At the a learned potential, quasi-harmonic to first order, on a structure that the potential relaxed and DFT didn't level, CaCN2 (Pnnm) shows an average linear thermal expansion coefficient at 300 K (machine-learning potential) of 10.4 ppm/°C, an average coefficient of linear thermal expansion between 300 and 1000 K from a machine-learned interatomic potential of 11.8 ppm/°C, an average Grüneisen parameter at 300 K from a machine-learning potential of 1.07, an αV KT (300 K, ML potential) of 2.16 MPa/K, a linear thermal expansion coefficient along the a axis at 300 K from a machine-learning potential of 7.8 ppm/°C and a MLIP-predicted axial thermal expansion coefficient αb at 300 K of 10.2 ppm/°C.